* Al$_2$In$_3$P$_2$Sb$_3$ (space group R3m), -1.5% uniaxial strain along [1-100]: PET-OMat-S (machine-learned potential) (remark: without LO-TO splitting) highest optical phonon frequency at Γ 398 cm⁻¹
* LaSc2AlN4 (space group Pmmm), on the lattice of YSc2AlN4: DFT-HSE06 (remark: without LO-TO splitting) highest optical phonon frequency at Γ 717 cm⁻¹
* Cs$_4$Br$_3$I (space group Cmmm): DFT-PBEsol (remark: without LO-TO splitting) highest optical phonon frequency at Γ 80 cm⁻¹
* CoTa (space group Pm$\bar{3}$m), on the lattice of VCo: DFT-PBEsol (remark: without LO-TO splitting) highest optical phonon frequency at Γ 238 cm⁻¹
* Cd$_2$RuZr$_3$ (space group P4/mmm): DFT-r2SCAN (remark: without LO-TO splitting) highest optical phonon frequency at Γ 216 cm⁻¹
* SnB$_2$TiSe$_6$ (space group R$\bar{3}$): DFT-PBEsol (remark: without LO-TO splitting) highest optical phonon frequency at Γ 705 cm⁻¹
* Mn$_2$SrNAs (space group Cmcm): SevenNet-l3i5 (machine-learned potential) (remark: without LO-TO splitting) highest optical phonon frequency at Γ 685 cm⁻¹
* ZnCu$_2$GeTe$_3$S (space group Cm), +3.6% uniaxial strain along [010], other dimensions held: DFT-PBEsol (remark: without LO-TO splitting) highest optical phonon frequency at Γ 290 cm⁻¹
* stannite ZnCu$_2$GeSe$_4$, +2% biaxial strain in the (001) plane, other dimensions held: DFT-PBEsol (remark: without LO-TO splitting) highest optical phonon frequency at Γ 246 cm⁻¹
* CoGe$_2$ (space group Pnnm), on the lattice of IrGe2: DFT-r2SCAN (remark: without LO-TO splitting) highest optical phonon frequency at Γ 297 cm⁻¹
* PdHf$_3$ (space group P4/mmm): optPBE-vdW (remark: without LO-TO splitting) highest optical phonon frequency at Γ 151 cm⁻¹
* PtMoNb$_6$ (space group Pm$\bar{3}$): DFT-PBEsol (remark: without LO-TO splitting) highest optical phonon frequency at Γ 283 cm⁻¹